With DFT-PBEsol, we obtain for Ga substituting for Si (5-fold site) in Sr2Pd4ZnSi3 (P-4m2) (6.67% Ga) a density of electronic states g(E) within roughly 0.4 eV on either side of the Fermi level of 0.506 states/eV per atom.
With AM05, we obtain for Ge at the C position (Ge_C) (site 1 of 2) in Si6C (R3m, rhombohedral) (1 in 8) a density of electronic states g(E) within roughly 0.4 eV on either side of the Fermi level of 0.085 states/eV per atom.
Calculations on a neutral interstitial H atom (H_i) in VWPt6 (P-6m2, hexagonal) (24-atom cell) with r2SCAN+SOC yield a density of electronic states g(E) within roughly 0.4 eV on either side of the Fermi level of 0.697 states/eV per atom.
Calculations on a neutral Cr-on-Cu antisite (Cr_Cu) (next to 12 Cu) in CrCu7 (Fm-3m, cubic) (32-atom cell) with DFT (LDA) yield a density of electronic states g(E) within roughly 0.4 eV on either side of the Fermi level of 0.492 states/eV per atom, a spin polarization P close to the Fermi level of 2.59 %, a total magnetic moment per cell of 19.77 Bohr magnetons and a maximum atom-resolved spin moment of 3.176 Bohr magnetons.
Calculations on a neutral Nb-on-Ni antisite (Nb_Ni) (site 3 of 3) in NbNi7 (P-6m2, hexagonal) (24-atom cell) with WC (remark: doubtful: the average over energy may be far from the value at the Fermi level itself, and can even change the other way) yield a density of electronic states g(E) within roughly 0.4 eV on either side of the Fermi level of 1.077 states/eV per atom.
Calculations on As substituting for Sb in Y5Sb3 (P63/mcm) (1 in 12) with DFT-PBEsol yield a density of electronic states g(E) within roughly 0.4 eV on either side of the Fermi level of 0.771 states/eV per atom.
With DFT-r2SCAN, we obtain for La7Pt28Al19Sn2 (P1) (far pair) a density of electronic states g(E) within roughly 0.4 eV on either side of the Fermi level of 0.276 states/eV per atom and a pair binding energy (negative = bound) of -1.219 eV.
With WC, we obtain for TiNiSi4 (C2/m) a density of electronic states g(E) within roughly 0.4 eV on either side of the Fermi level of 0.351 states/eV per atom.
Calculations on neutral interstitial Nb (Nb_i) in ZrNb2Al (P4/mmm, tetragonal) (32-atom cell) with DFT-r2SCAN yield a density of electronic states g(E) within roughly 0.4 eV on either side of the Fermi level of 0.747 states/eV per atom.
Calculations on Ba substituting for Ca in SrCaPd4Sn2 (P-6m2) (1 in 4) with DFT-r2SCAN yield a density of electronic states g(E) within roughly 0.4 eV on either side of the Fermi level of 0.492 states/eV per atom.
Calculations on Cr at the Fe position (Cr_Fe) in FeRh2S4 (I4_1/amd, tetragonal) (1 in 4) with SCAN+rVV10 yield a density of electronic states g(E) within roughly 0.4 eV on either side of the Fermi level of 0.473 states/eV per atom, a spin polarization P close to the Fermi level of -3.43 %, a total magnetic moment per cell of 12.3 Bohr magnetons and a maximum atom-resolved spin moment of 3.003 Bohr magnetons.
With DFT-PBEsol, we obtain for Co substituting for Fe (site 3 of 4) in MnFe9Pt2 (P4/mmm) (1 in 36) (remark: doubtful) a density of electronic states g(E) within roughly 0.4 eV on either side of the Fermi level of 1.250 states/eV per atom, a spin polarization P close to the Fermi level of -11.37 %, a total magnetic moment per cell of 61.41 Bohr magnetons and a maximum atom-resolved spin moment of 2.580 Bohr magnetons.